Simulation summary

Crystal, System, Theory, Remark, Result
α-Rh2As, r2SCAN structure, r2SCAN + spin-orbit coupling + Boltzmann transport with a constant relaxation time, the same calculation in r2SCAN missed its lab check on Hall coefficients for a constant mean free path, low-field ordinary Hall constant at 295 K (positive if hole-like) 2.20 ×10⁻¹⁰ m³/C
amorphous Si3N4 with 4.3×10¹⁴ cm⁻² NH2 and 4.3×10¹⁴ cm⁻² NH, "reaction N-[C4H8O]* + Hf(NMe2)4 → N-Hf(NMe2)3* + [C4H8O]NMe2* (Hf(NMe2)4 = tetrakis(dimethylamido)hafnium) at a full inhibitor layer of butanal (bound by butanal → C4H8O*; 0.9 per nm²), 1.16 nm² cell, gas at 10 Pa", transition-state theory on r2SCAN+rVV10, not checked against measurements; its edge-sharing tetrahedra may be unusually reactive; one patch of a glass that a learned potential made; the slab has a lower form; with estimated vibrations, "log10 of the frequency factor for reaction of the adsorbed molecule in s⁻¹ at 250 °C 13.1; log10 of the surface reaction rate constant relative to the adsorbed state, k in s⁻¹, T = 250 °C -10.3"
tetragonal-phase ZrO2 (P42/nmc) with substitutional nitrogen on 3.12% of the anion sublattice and 1.56% of oxygen sites left empty as compensating vacancies, "stress-free, Zr32O61N2 cell", HSE06, not checked against measurements, "min(apc, bpc, cpc) 5.078 Å; intermediate pseudocubic lattice parameter 5.082 Å; longest pseudocubic lattice parameter 5.181 Å"
rock salt MgO, P replacing O, HSE06, a further charge may be stable; not checked against measurements, highest stable charge q 5 e; lowest stable charge state q -1 e
free-electron attachment to gas-phase Rh(NH2) producing the atomic rhodium anion and neutral NH2, -, B2GP-PLYP-D3(BJ)//ωB97X-D3(BJ), not checked against measurements; an atom's spin-orbit lowering may be too small, thermochemical threshold at 0 K 1.52 eV
(111) face of bare copper, "ordered monolayer of the thiol C2H6S (R-SH → RS* + ½ H2, R = ethyl), 5.21 molecules per nm², 2 per cell", rev-vdW-DF2, this kind of calculation missed its lab check; without the metal adatoms that real thiolates bind, "monolayer height, measured from the uncoated surface's highest atom to the molecules' highest atom with H omitted 4.1 Å"
amorphous gallium-zinc oxide (1:2 Ga:Zn), "O atom (bonded to 1 Ga and 3 Zn; 2.29 Å from the defect) at interstitial H (charge -1; as a hydroxyl; nearest metals Zn at 2.4 Å, Ga at 2.5 Å, Zn at 2.5 Å, Zn at 2.5 Å and Ga at 3.0 Å)", LAK on r2SCAN geometries, "such values missed their lab check; a learned potential made the glass; metals trap two of the electrons, and in HSE06 such forms are almost never as stable as charge +1; the sign means little, as η is near 1", ¹⁷O NMR quadrupolar coupling parameter C_Q 2.61 MHz
isolated Pt adatom at a close-packed step edge of Mo(110), -, PBEsol, the same calculation in r2SCAN+rVV10 missed its lab check on barriers, "upper-terrace surface diffusion activation energy, hop mechanism 0.609 eV; edge-diffusion activation barrier at the lower step edge (hop mechanism) 0.478 eV; E_hop for descent over the step (from the upper edge) 0.779 eV; saddle-point energy for hopping down the step relative to the terrace-diffusion saddle point 0.297 eV; push-out barrier for step descent, from the upper edge 0.847 eV; ES barrier for descent by exchange, E_saddle(step) − E_saddle(terrace) 0.365 eV"